We ran PET-MAD-S 1.6 (machine-learned potential) on the (010) surface of AlGa3As4 (space group Cm) (7.9 Å film) and found that its surface energy σ is 0.65 J m-2.

When a 2D sheet of S2 Se4 Sn3 (space group No. 146) (1L) is calculated with r²SCAN+D3(BJ) (remark: doubtful), the ionization potential (IP) is 6.56 eV.

When the (010) facet of Si1 Ti1 (space group No. 65) (film 4.1 angstroms in thickness) is calculated with DFT (r2SCAN), the surface energy σ is 1.06 J m-2.

When a 2D sheet of 4Hb-TaSe2 (5L) is calculated with PBE+D3(BJ), the average distance from each atom to its closest neighbor is 2.595 Å, the out-of-plane distance between the outermost atoms is 27.87 Å and the average layer spacing d_avg is 6.128 Å.

When the (100) facet of rutile WO2 (space group No. 136) (film 12.5 angstroms in thickness) is calculated with DFT (PBE), the average distance from each atom to its closest neighbor is 1.944 Å, the film thickness measured between the outermost atomic centers is 12.57 Å and the shortest nearest-neighbor distance is 1.873 Å.

We ran PET-OMat-S (machine-learned potential) on Co1 Ir1 Si2 (space group No. 4) and found that its enthalpy of formation is -0.57 eV atom⁻¹.

We ran DFT (PBEsol) on the (001) facet of B1 Co1 (space group No. 62) (film 3.9 angstroms in thickness) and found that its average distance from each atom to its closest neighbor is 1.861 Å, its film thickness measured between the outermost atomic centers is 2.668 Å and its shortest nearest-neighbor distance is 1.739 Å.

When the V_P^{×} defect (site 2 of 6) in ordered Ta0.5Nb0.5P (space group No. 8) (36-atom supercell) is calculated with DFT (r2SCAN), the average outward movement of the atoms coordinating the defect site is 0.016 Å and the max. displacement of host atoms is 0.059 Å.

When the V_Si^{×} defect (site 2 of 2) in ordered Ge0.25Si0.75O2 (space group No. 5) (24-atom supercell) is calculated with HSE06@PBE, the computed largest energy gap near the Fermi level is 2.895 eV, the computed HOMO-LUMO gap is 2.075 eV, the M_tot per cell is 4 μ_B and the maximum site-projected spin moment is 0.580 μ_B.

When In1 Mg2 Zn1 (space group No. 44) is calculated with DFT (PBEsol) (remark: doubtful: it includes the strain energy of another functional's geometry), the mixing energy relative to MgIn and MgZn in the P-6m2 structure is 7.150 meV per atom.

When the V_Sn^{×} defect in ordered Sn0.125Si0.875 (space group No. 156) (32-atom supercell) is calculated with DFT (PBEsol), the DOS within ~0.4 eV of EF is 0.212 states/eV per atom.

When AgCuClBr (space group P3m1) is calculated with DFT (PBEsol), the enthalpy of formation is -0.37 eV atom⁻¹.

We ran DFT (r2SCAN) on Nb1 O4 Y1 (space group No. 13) (remark: doubtful: it includes the strain energy of another functional's geometry) and found that its enthalpy of formation is -3.40 eV atom⁻¹.

When a 2D sheet of Cl2 Zn1 (space group No. 166) (4L) is calculated with HSE06@PBE, the computed band gap is 5.78 eV.

We ran MACE-MPA-0 (machine-learned potential) on the V_Sc^{×} defect in Al2 N4 Sc1 Y1 (space group No. 166) (pure-element reservoirs, 32-atom supercell) and found that its energy of formation is 6.80 eV.

When the As_Si defect in B20 CoSi (substituted fraction x = 1/16) is calculated with PET-OMat-S (machine-learned potential), the substitutional energy is 1.56 eV.